First-principles data

| Formula | Symmetry | Case | Theory | Remark | Result |
|---|---|---|---|---|---|
| aqueous-phase silicon–nitrogen bond scission by two HF in silicon nitride modeled as the Si(NH$_{2}$)$_{2}$(OH)-NH$_{2}$ cluster | - | 3 further explicit waters, etchant at 1 mol/L, its parts already together, associative path | ωB97M-V/C-PCM//B3LYP-D4 | this method missed its lab check | Gibbs energy of the product complex relative to the separated reactants (25 °C) -116.7 kJ/mol |
| glassy TiSi$_{2}$O$_{6}$ | - | reaction Si-O + H2O → Si-OH + H-O of one molecule with one Si-O bond, at one 1.61 Å bond picked as typical, with the attacked Si bonded to 4 O, and the leaving O to 2 Si at an angle of 155° to the bond | transition-state theory on r2SCAN+rVV10 | not checked against measurements; a learned potential made the glass; other bonds change too; may be several orders of magnitude too high; the search is unsure in glasses with a metal; includes the molecule's move from another atom, where it may react more easily; no tunnelling or back reaction | log10 of the rate constant in s⁻¹ (once the molecule is beside the bond, 25 °C) -15.9 |
| hexagonal La$_{2}$O$_{3}$ | P-3m1 | O vacancy defect complexed with an interstitial H atom, charge -3, spin 1, on the O site with 4 La at a mean 2.39 Å, about C3v symmetry, nucleus: La with 7 O at 2.37 to 2.79 Å, 3.87 Å from the atom with the most spin, mean of 3 alike | PBEsol on HSE06 geometries | hardly checked against measurements for such a metal; not fully relaxed; the orbital term is left out, and may be large; the isotropic part lacks core polarization | isotropic ¹³⁹La hyperfine coupling a 1.68 MHz; axial ¹³⁹La hyperfine coupling b (A∥ = a + 2b) 1.58 MHz |
| Si(100)-(2×1), with one Cl on each dimer atom | - | etch step (*Si)2(*SiCl)SnCl + Cl(g) → Sn-Cl-Si, with the radical bridging the two atoms whose bond has parted (Cl• breaking the Sn-Si back bond, from the Sn side; Sn in place of the reacting Si atom), 1.18 nm² cell | rev-vdW-DF2//r2SCAN+rVV10 | r2SCAN+rVV10 missed its lab check on barriers; a barrierless path may exist; its electronic state is in doubt; other bonds change too; semilocal DFT tends to lower or remove radicals' barriers; the saddle may be that of another motion | activation barrier (from an intermediate) 0.31 eV; reverse barrier (from an intermediate) 1.25 eV; overall barrier (largest rise from any state to a later one) 0.31 eV |
| amorphous WO3 | - | one N2 molecule, at one cell's bottleneck, centred 3.34 Å from the nearest atom of the undisturbed glass, closest contact N to O 3.12 Å, at the transition state | r2SCAN+rVV10 | a learned potential made the glass; its cells are open ones, with large voids; the gas only turns or shifts at the saddle; the barrier is only a lower bound for its path; a lower path may be missing | harmonic wavenumber of the guest with the glass held still (highest mode) 2500 cm-1; harmonic wavenumber of the guest with the glass held still (2nd highest mode) 70 cm-1; harmonic wavenumber of the guest with the glass held still (3rd highest mode) 60 cm-1; harmonic wavenumber of the guest with the glass held still (4th highest mode) 40 cm-1 |
| a Ga vacancy near the interface of pseudomorphic Al0.5Ga0.5N on GaN(0001) | - | 1.0 Å into the Al0.5Ga0.5N from interface 2, the N face, (000-1), of GaN against Al0.5Ga0.5N, at a site bonded to 4 N | HISS | one site in one model; the defect moves or rebonds away from this site; a broken-symmetry spin state; the same calculation in HSE06 missed its lab check | effective correlation energy U (charge +2) -1.23 eV; effective correlation energy U (charge +1) 1.30 eV |
| elementary step SiH$_{3}$OCH(CH$_{2}$N(CH$_{3}$)$_{2}$)(CH$_{3}$)* → SiH$_{2}$OCH(CH$_{2}$N(CH$_{3}$)$_{2}$)(CH$_{3}$)* + H* on the (111) surface of nickel | - | - | RPBE//rev-vdW-DF2 | not checked against measurements | reaction energy (each species adsorbed separately) -1.19 eV |
| sinoite (Si$_{2}$N$_{2}$O) | - | Ti at the Si position, net spin 0 μB at charge 0 and 1 μB at charge -1 | HSE06 | such energies were too low in their lab check | vertical emission energy if radiative (electron capture at charge 0) 1.34 eV; vertical photoionization energy (electron release from charge -1) 3.27 eV; vertical emission energy if radiative (hole capture at charge -1) 3.33 eV; vertical photoionization energy (hole release from charge 0) 5.26 eV |
| reaction Hf(CH3OH)(MeCp)2(NH2)* → Hf(MeCp)2(NH2)* + CH3OH* on Hf/N-terminated HfN(100) | - | - | RPBE//rev-vdW-DF2 | this method puts whole depositions too far uphill | reaction energy (each species adsorbed separately) -0.56 eV |
| reaction Mo((CH$_{3}$)$_{3}$CN)2Cl$_{2}$* → Mo((CH$_{3}$)$_{3}$CN)Cl$_{2}$* + (CH$_{3}$)$_{3}$CN* on Mo(110) precovered with 6.8 Cl per nm² | - | 1.75 nm² cell | harmonic transition-state theory on r2SCAN+rVV10//rev-vdW-DF2 | the same calculation in rev-vdW-DF2 missed its lab check on clean surfaces' barriers; may be too fast, as any rise to the separated fragments isn't counted | log10 of the reaction probability per collision from the gas (300 °C, if the layer doesn't block it) 0.0 |
| In-Ga-Zn oxide (amorphous, 5:1:6 metal atomic ratio) | - | O atom (bonded to 2 In, 1 Ga and 1 Zn; 2.86 Å from the defect) at an O vacancy holding one H (charge +1; as H on metal; the missing O was bonded to 3 In and 1 Ga; nearest metals Ga at 1.7 Å, In at 2.4 Å, In at 2.4 Å, In at 2.8 Å and Zn at 3.5 Å) | r2SCAN | not checked against measurements; a learned potential made the glass; without the cell's charged background, about 0.2 eV higher per unit of positive charge; with the core hole its sign may differ | initial-state O 1s binding-energy shift (relative to its element's mean in the defect-free film) 0.08 eV; initial-state O 1s binding-energy shift (relative to the same atom without the defect) -0.09 eV |
| clean Co(0001) | - | intact adsorbed WF6, coverage 1.19 per nm² | r2SCAN on r2SCAN+rVV10 geometries | partly dissociated, with a bond stretched by over 18% | work function with the adsorbate 5.89 eV |
| amorphous Ga-Zn oxide (Ga:Zn = 1:2) | - | Ga atom (bonded to 4 O; 2.92 Å from the defect) at interstitial H (charge +1; as a hydroxyl; nearest metals Zn at 2.4 Å, Ga at 2.4 Å, Zn at 2.5 Å, Zn at 2.7 Å and Ga at 2.9 Å) | r2SCAN | such values missed their lab check; a learned potential made the glass | quadrupole coupling C_Q of ⁷¹Ga -12.7 MHz; field-gradient asymmetry η 0.68 |
| antipolar Pbca HfO$_{2}$ co-doped with 12.5% Al and 6.25% Si on the cation sublattice and charge-compensated by 3.12% vacancies on the O sublattice | - | stress-free, one quasi-random Hf26Al4Si2O62 cell | HSE06 on r2SCAN+rVV10 geometries | not checked against measurements | calculated band gap (counting any defect levels) 5.52 eV |
| SiO$_{2}$(101) (α-cristobalite, 4.9 single silanols/nm²) | - | reaction O-H* + O-SiH3* → (O)2SiH2* + H2 (later ligand exchange; following O-H* + SiH3(NiPr2) → O-SiH3* + HNiPr2; the grafted Si is bonded to one O of the surface), 1.63 nm² cell | HSE06-D3(BJ)//r2SCAN+rVV10 with a ωB97M-V cluster correction | r2SCAN+rVV10 missed its lab check on barriers | activation barrier 1.84 eV; reverse barrier (from the adsorbed products) 2.51 eV |
| phosphorus at the Σ17 (410)[001] symmetric tilt grain boundary in fcc copper | - | 1.26 solute atoms per nm² | r2SCAN | this method missed its lab check | segregation energy from its most stable site in bulk Cu (negative if bound) (most stable site) -0.79 eV |
| HfZrO4 | Pc | W on Hf's site next to interstitial H, net spin 1 μB at charge +2 and 2 μB at charge +1, in a metastable form at charge +2 | r2SCAN | the pair isn't bound at some charges | mass-weighted displacement ΔQ between the charge states (+2/+1) 1.28 amu^½ Å; largest displacement of an atom between the charge states (+2/+1) 0.09 Å |
| F-substituted (2.0 N per nm², 3 F per N removed) GaN(10-10) with one F atop each top Ga and one H atop each top N | - | 0.99 nm² cell | r2SCAN+rVV10 | a rebuilt layer, which a real surface needn't reach | mean Bader charge before the modification (lifted surface Ga bonded to 2 F of the added atoms) 1.80 e; mean Bader charge after the modification (lifted surface Ga bonded to 2 F of the added atoms) 2.15 e |
| cuprite (Cu$_{2}$O) | - | Mg at the Cu position complexed with a Cu vacancy defect, charge 0 | r2SCAN | - | Bader charge of O (mean over 4 atoms 2.0 Å from the defect's centre) -1.20 e; Bader charge of Cu (mean over 4 atoms 2.8 Å from the defect's centre) 0.51 e; Bader charge of Cu (mean over 3 atoms 3.2 Å from the defect's centre) 0.54 e; Bader charge of Cu (mean over 4 atoms 3.7 Å from the defect's centre) 0.55 e |
| Si dangling bond (backed by two C and one O) with added H near the interface of SiO2 on 3C-SiC(001) | - | 0.7 Å into the 3C-SiC from interface 1 | r2SCAN | one site in one model; a lower structure may be missing; the same calculation in HSE06 missed its lab check | passivation reaction energy (negative if exothermic) exchanging atoms with H2 molecules (Fermi level at mid-gap of 3C-SiC) -1.32 eV |
| GaAs | - | Pt at the Ga position, charge 0, spin 3/2, about Td symmetry, nucleus: Pt with 4 As at 2.44 Å, part of the defect and with the most spin | HSE06 | transition-metal guests' couplings missed their lab check; the ground state is unsure; much of the isotropic part may be the PAW potential's error; the orbital term is left out, and may be large | isotropic ¹⁹⁵Pt hyperfine coupling a -479 MHz |
| Ta substituting for Si at the (113) twin boundary in C54 TiSi$_{2}$ | - | 2.79 solute atoms per nm², with a the shortest axis and c the longest | r2SCAN + Landauer transport | this method missed its lab check on pure metals' clean boundaries; may not be converged | specific resistance added to the clean boundary's 0.12 fΩ m²; specific resistance 1.79 fΩ m²; mean electron reflection probability 51.8 %; Landauer conductance per area 0.2890 ×10¹⁵ S/m² |
| Ni$_{2}$Al$_{3}$ | P-3m1 | Br hopping between interstitial positions, at rest Br takes a site of Ni and pushes that atom out, at the highest saddle for diffusion within the (001) plane, Br next to 8 Al and 5 Ni | r2SCAN | - | shortest Br-Al distance 2.48 Å; shortest Br-Ni distance 2.50 Å; distance of Br from the nearest ideal Al site 2.15 Å; length of Br's hop 1.33 Å |
| In-Ga-Zn oxide (amorphous, 10:1:1 metal atomic ratio) | - | O atom (bonded to 2 In and 1 Zn; 3.42 Å from the defect) at an O vacancy (charge 0; the missing O was bonded to 3 In and 1 Zn; nearest metals In at 2.1 Å, In at 2.1 Å, Zn at 2.6 Å, In at 2.9 Å and Zn at 3.7 Å) | r2SCAN | not checked against measurements; a learned potential made the glass; with the core hole its sign may differ | initial-state O 1s binding-energy shift (relative to its element's mean in the defect-free film) 0.21 eV; initial-state O 1s binding-energy shift (relative to the same atom without the defect) 0.46 eV |